[LDA] polar orthorhombic (Pca21) ZrO2 with Ca on 6.25% of the cation sites and Mo on 6.25% of the cation sites, zero pressure, one Zr28Ca2Mo2O64 SQS (remark: not checked against measurements): a-axis length = 5.211 Å, b-axis length = 5.020 Å, c-axis lattice constant = 5.040 Å
[LAK with a full core hole on r2SCAN geometries] amorphous In-Ga-Zn-O (In:Ga:Zn = 3:2:1), O atom (neighbours Ga at 1.85 Å (which has 4 O), In at 2.05 Å (5 O), In at 2.12 Å (6 O)), no defects, quench #4, broadening = 1 eV, energy calibrated to expt. ZnO peak (remark: not checked against measurements; a learned potential made the glass): absolute height of the 1st of 2 peaks in the oxygen K-edge absorption spectrum = 0.89 Mb, σ_abs at O K-edge peak 2 of 2 = 0.85 Mb
[optB88-vdW//rev-vdW-DF2] the reaction ZrCp2Cl2* + AlCl2* → ZrCp2Cl* + AlCl3* on Al-terminated D023-ZrAl3(110) (remark: this method puts whole depositions too far uphill): reaction energy with each species adsorbed separately = -0.51 eV
[HSE06 on r2SCAN geometries] amorphous In-Ga oxide (In:Ga = 3:1), O atom (bonded to 3 In and 1 Ga; 3.84 Å from the defect) at interstitial H (charge -1; as H on metal; nearest metals Ga at 1.7 Å, In at 2.3 Å, Ga at 2.9 Å, Ga at 3.2 Å and In at 3.3 Å) (remark: such values missed their lab check; a learned potential made the glass; usually not the lowest form at this charge): NQCC C_Q for ¹⁷O = -1.62 MHz
[LAK on r2SCAN geometries] amorphous In-Ga-Zn-O (In:Ga:Zn = 1:4:1), Zn atom (bonded to 5 O; 3.02 Å from the defect) at an O vacancy holding one H (charge +1; as H on metal; the missing O was bonded to 2 Ga; nearest metals Ga at 1.8 Å, Ga at 2.4 Å, Zn at 2.7 Å, Ga at 2.9 Å and Zn at 3.0 Å) (remark: such values missed their lab check; a learned potential made the glass; the sign means little, as η is near 1): nuclear quadrupole coupling constant C_Q of ⁶⁷Zn = -12.6 MHz
[optB86b-vdW on r2SCAN geometries] intermetallic Ni2Al3 (P-3m1), vacancy-mediated Sc diffusion, Sc substituting for Ni together with an Ni vacancy as the initial state, whose lowest-energy solute-vacancy complex places Sc on an Al site (remark: the same calculation in r2SCAN missed its lab check; may not be converged with the cell's size; an upper bound): activation energy for diffusion with a frozen-in vacancy concentration = 0.85 eV
[HSE] cassiterite (SnO2), Co substitutional on Sn (Co(Sn)), charge +1, spin 1, about C2v symmetry, nucleus: Sn with 6 O at 2.05 to 2.11 Å, 3.7 Å from the atom with the most spin, mean of 4 alike (remark: the ground state is unsure): net unpaired spin inside the atomic Voronoi polyhedron = 0.000 electrons, d-orbital spin population in the atom's PAW sphere = -0.001 electrons
[HSE] Si2CN4 (Aea2), Pt at an interstitial site (Pt(i)), chemical potentials referenced to the elemental phases (remark: a lower state may be missing; a hybrid suits this metal reservoir poorly; not checked against measurements): defect formation energy of the -4 charge state for E_F at the valence band edge = 21.91 eV
[PBEsol on rescaled r2SCAN geometries] TaP (tantalum phosphide) (I4_1md), freestanding 0.57-nm-thick (001)-oriented thin film, 4 atomic planes, different top and bottom terminations (top: Ta), ordered array of 9 Cl adatoms per nm² on the upper surface, at 300 K, current flow in the poorer-conducting in-plane ⟨100⟩ direction (remark: not checked against measurements): ballistic-limit G/W = 3.01 G₀/nm, Sharvin conductance per unit area = 0.412 ×10¹⁵ S/m², (G_bal/A)/(G_bal/A)_bulk = 8.09, bulk-normalized conductivity (CRTA, same τ as bulk) = 4.42
[LAK ΔSCF on r2SCAN geometries] gallium zinc oxide (amorphous, 2 Ga per 1 Zn), Ga atom (neighbours O at 1.88, 1.90, 1.97 and 2.01 Å; H at 1.65 Å; nearest metal Ga at 2.94 Å; 1.65 Å from the defect) at an O vacancy holding one H (charge +1; as H on metal; the missing O was bonded to 2 Ga and 1 Zn; nearest metals Zn at 1.7 Å, Ga at 1.8 Å, Ga at 3.1 Å, Ga at 3.3 Å and Ga at 3.3 Å) (remark: not checked against measurements; a learned potential made the glass; without the cell's charged background, about 0.2 eV higher per unit of positive charge): Ga 2p core-level binding energy shift relative to the Ga average in the defect-free film = 0.08 eV
[HSE06//r2SCAN+rVV10] initially clean, siloxane-terminated α-quartz SiO2(0001) surface after adsorption of 4.9 HF molecules per nm², simulation cell with a 1.44 nm² cross-section parallel to the surface (remark: a rebuilt layer, which a real surface needn't reach): surface-modification-induced change in vacuum level relative to the electrostatic potential at the slab center = -0.01 eV
[r2SCAN + T-matrix] zinc blende InAs (F-43m), F substitutional on As (F(As)), uncharged defect, fluorine relaxed away from the ideal site, effectively an interstitial with an adjacent vacancy (remark: not checked against measurements; the host's gap nearly or wholly closes in this functional; rough, as a distortion around the defect is nearly unstable): minimum resonant phonon-scattering frequency, sharp or broad, from the phase shifts δ(ω) = 1.1 THz
[HISS] an N vacancy with added O near the interface of Si3N4 on Si(001), 0.3 Å into the amorphous Si3N4 from interface 1 (remark: one site in one model; a nearby site is lower; a lower state of another sort isn't counted; the defect moves or rebonds away from this site; includes a wider rearrangement of the stack; its depth differs with its charge; not checked against measurements): oxygen binding energy (positive when bound, relative to the free atom) for a charge-conserving reaction at q = +1 = 11.04 eV, binding energy relative to an isolated O atom with the Fermi level at the Si valence band maximum (positive = bound) = 11.04 eV
[HSE] As vacancy near the pseudomorphic In0.5Ga0.5As/InP(001) interface, 9.6 Å into the In0.5Ga0.5As from interface 2, at a site bonded to 2 Ga + 2 In, Fermi level at the VBM of In0.5Ga0.5As, against grey As (remark: one site in one model; the defect moves or rebonds away from this site; not converged with the cell's size; not checked against measurements): formation energy (q = -3) = 5.67 eV
[r2SCAN ΔSCF on r2SCAN+rVV10 geometries] amorphous Ta2O5 with a surface OH density of 4.7 nm⁻², surface O atom (bonded to Ta, and to Ta of the adsorbate; 0.1 Å below the adsorbate-free surface's top heavy atom; one of 2 alike) beside the adsorbed product of the step O-H* + O-TaCl4* → (O)2TaCl3* + HCl (earlier: TaCl5 binds at O-H and loses Cl as HCl), surface concentration Γ = 0.79 nm⁻² (remark: its lab check passed, but had no case like this; one small patch, and a learned potential made the glass; the surface is metastable, as it has a lower form; the product may have lower forms): O 1s binding energy (referenced to the vacuum level of the adsorbate-free surface, calibrated to one measured line) = 534.64 eV, O 1s BE shift from the substrate signal = -0.59 eV, initial-state contribution to the O 1s core-level shift relative to the substrate peak = -0.59 eV, relaxation contribution to the O 1s chemical shift with respect to the substrate peak = 0.00 eV
[rev-vdW-DF2] Al(CH3)2Cl adsorbed on Al-terminated RuAl(100) precovered with 3.1 (Cp) per nm², 1.61 nm² of surface per periodic cell: net Bader charge of the adsorbate = -0.03 e, ΔΦ_ads = 0.41 eV, harmonic ν_max of the adsorbate = 3011 1/cm
[DLPNO-CCSD(T)/CBS//B3LYP-D4 plus ωB97M-V/SMD solvation] the aqueous cleavage of the Si-C bond of Si(OH)3-CH3 (a cluster model of a low-k organosilicate) by HF, 2 further explicit waters, etchant at 1 mol/L, associative path (remark: this method missed its lab check): relative Gibbs energy of the pre-reactive complex (25 °C, separated reactants as zero) = 26.0 kJ/mol, ΔG(separated reactants → TS1) for Si-F formation with 2 H transfers at 25 °C = 86.3 kJ/mol, Gibbs free energy of the intermediate (adduct) relative to the separated reactants at 25 °C = 79.2 kJ/mol, relative free energy of TS2 at 25 °C (Si-C cleavage and H transfer, separated reactants taken as zero) = 179.2 kJ/mol, G(product complex) − G(separated reactants) at 25 °C = -97.1 kJ/mol
[r2SCAN + Landauer transport] P solute at a symmetric Σ11 (113)/[1-10] tilt boundary in BCC Mo, Mo-site substitution, solute areal density 1.01 nm⁻² (remark: this method missed its lab check on pure metals' clean boundaries; may not be converged): ΔRA relative to the clean boundary = 0.017 fΩ m², RA product = 0.875 fΩ m², average reflection probability R = 51.6 %, Landauer conductance per unit area = 0.5899 ×10¹⁵ S/m²
[r2SCAN on HSE06 geometries] zinc blende BN, Si substitutional on B paired with an O substitutional on N (Si(B)–O(N)), charge +1, spin 1/2, about Cs symmetry, nucleus: B with 4 N at 1.53 to 1.57 Å, 2.51 Å from the atom with the most spin, mean of 2 alike (remark: this charge is never the stable one; in a test radical the isotropic part was over 25% off the all-electron value): ¹¹B Fermi contact term A_iso = 12.5 MHz, dipolar hyperfine coupling T of ¹¹B (A∥ = a_iso + 2T) = 0.84 MHz
[r²SCAN] indium gallium oxide (amorphous, 2 In per 1 Ga), O atom (bonded to 2 In and 1 Ga; 3.12 Å from the defect) at interstitial H (charge -1; as H on metal; nearest metals In at 1.9 Å, In at 2.3 Å, Ga at 3.0 Å, Ga at 3.1 Å and In at 3.2 Å) (remark: such values missed their lab check; a learned potential made the glass; usually not the lowest form at this charge): NQCC C_Q for ¹⁷O = 4.94 MHz, electric field gradient asymmetry parameter = 0.49
[optB88-vdW on rev-vdW-DF2 geometries] bare tetragonal SrTiO3(001), SrO-ended, ordered monolayer of the thiol C4H10S (R-SH → RS* + H*, R = butyl, H* on a surface anion), packing density 4.95 molecules/nm², 3 per supercell (remark: this kind of calculation missed its lab check; such changes were mostly too negative; protons moved, so the layer isn't quite the equation's product): ΔΦ (vacuum level shift, no band bending) = 1.96 eV
[LAK on r2SCAN geometries] amorphous In-Ga-Zn-O (In:Ga:Zn = 1:3:6), O atom (bonded to 1 In and 3 Zn; 3.24 Å from the defect) at an O vacancy (charge 0; the missing O was bonded to 4 Zn; nearest metals Zn at 1.6 Å, Zn at 1.8 Å, Zn at 1.9 Å, Zn at 2.6 Å and Ga at 3.5 Å) (remark: such values missed their lab check; a learned potential made the glass): NQCC C_Q for ¹⁷O = -0.96 MHz
[HSE] zinc blende Si0.5Ge0.5, Fe substitutional on Si (Fe(Si)), an ordered alloy, charge 0, spin 2, about C3v symmetry, nucleus: Ge with 3 Si at 2.39 to 2.40 Å and 1 Fe at 2.47 Å, 2.47 Å from the atom with the most spin (remark: the isotropic part lacks core polarization): isotropic component of the germanium-73 hyperfine tensor = -0.49 MHz, anisotropic ⁷³Ge hyperfine coupling constant b (A∥ = a + 2b) = 1.34 MHz
[PBEsol on HSE06 geometries] monoclinic HfO2 (P21/c), W on Hf's site next to a vacancy of O, charge 0, spin 1, on the O site with 4 Hf at a mean 2.20 Å, about C1 symmetry, nucleus: W with 6 O at 2.06 to 2.19 Å, part of the defect and with the most spin (remark: transition-metal guests' couplings missed their lab check; much of the isotropic part may be the PAW potential's error; the PAW potential made test molecules' isotropic parts too large; the orbital term is left out, and may be large; the isotropic part lacks core polarization): ¹⁸³W isotropic hyperfine coupling constant = -87.6 MHz
[HSE06//r2SCAN+rVV10] GaAs (110) surface, bare before adsorption, with 0.7 × 10¹⁴ O atoms/cm² adsorbed, reaction 1/2 O2(g) → O(surface), simulation cell with a 1.35 nm² cross-section parallel to the surface (remark: r2SCAN+rVV10 missed its lab check on metals; a rebuilt layer, which a real surface needn't reach): coverage-averaged reaction energy, 0 → this coverage = -1.50 eV
[LAK with a full core hole on r2SCAN geometries] amorphous InGaZnO4 with a low mass density of 5.24 g cm⁻³, O atom (neighbours Ga at 1.91 Å (which has 4 O), In at 2.18 Å (5 O), In at 2.22 Å (6 O), In at 2.23 Å (6 O)), no defects, quench #8, broadening = 1 eV, energy calibrated to expt. ZnO peak (remark: such values missed their lab check; a learned potential made the glass): E_onset (O K-edge, σ = 0.25 Mb) = 531.96 eV, intensity-weighted mean energy of the O K-edge absorption (528–548 eV) = 538.34 eV, O K-edge XAS peak position (1st of 2 peaks) = 534.5 eV, O K-edge absorption peak energy (2nd of 2 peaks) = 537.7 eV
[HSE] monoclinic ZrO2, F at an interstitial site paired with a Ti substitutional on Zr (F(i)–Ti(Zr)), charge -2, spin 1/2, about C1 symmetry, nucleus: Zr with 7 O at 2.08 to 2.25 Å, 3.39 Å from the atom with the most spin (remark: hardly checked against measurements for such a metal; the isotropic part lacks core polarization): ⁹¹Zr anisotropic hyperfine coupling constant b (A∥ = a + 2b) = 0.28 MHz
[ωB97M-V/SMD//B3LYP-D4] hydrolysis of the W–O bond in the WO3 cluster model WO2(OH)-OWO2OH by H2O in aqueous solution, extra explicit H2O: 6, medium: pure water, reaction: hydrolysis (remark: this method missed its lab check; includes the metal's uptake of water; the metal may hold too few waters; forms with a further bridge, which can be much lower, were left out): reactant complex (RC) electronic energy relative to infinitely separated reactants = -155.3 kJ/mol, E_el(TS) − ΣE_el(isolated reactants) for W–O cleavage = -101.5 kJ/mol, electronic energy of the product complex relative to the isolated reactants = -108.3 kJ/mol
[DD-r2SCAN] 3C-SiC (F-43m), B substitutional on Si paired with an Al substitutional on Si (B(Si)–Al(Si)), lowest-energy structure taken separately for each charge (remark: not checked against measurements): E(0/-1) - E_VBM = 0.61 eV, pressure coefficient of the energy separation from the VBM up to the (0/-1) level = -8 meV/GPa, pressure coefficient of the depth of the (0/-1) charge transition level below the conduction band edge = 6 meV/GPa
[transition-state theory with Eckart tunneling on ωB97M-V//ωB97X-D3(BJ)] protonolysis reaction Hf(OH)2I2(g) + H2O(g) → Hf(OH)3I(g) + HI(g) (remark: this method missed its lab check on rates): base-10 logarithm of the limiting high-pressure rate constant k_∞ in cm³ molecule⁻¹ s⁻¹ at 100 °C = -16.5, base-10 logarithm of the limiting high-pressure rate constant k_∞ in cm³ molecule⁻¹ s⁻¹ at 200 °C = -15.8, base-10 logarithm of the limiting high-pressure rate constant k_∞ in cm³ molecule⁻¹ s⁻¹ at 300 °C = -15.3, base-10 logarithm of the limiting high-pressure rate constant k_∞ in cm³ molecule⁻¹ s⁻¹ at 400 °C = -14.9
[rev-vdW-DF2] the reaction HCHO* → CH2* + O* on Rh(111) precovered with 1.9 acac per nm², 1.57 nm² cell, acac: acetylacetonate (remark: this method missed its lab check on clean surfaces' barriers; the clean surface's cell may differ in width): difference in gas-referenced transition-state energy between the covered and clean surfaces (covered − clean) = 0.02 eV
[ωB97M-V//ωB97X-D3(BJ)] protonolysis reaction In(CH3)I2(g) + HI(g) → InI3(g) + CH4(g) (remark: this method missed its lab check on activation energies): enthalpic barrier at 298 K from infinitely separated reactants along the singlet reaction path = 53.5 kJ/mol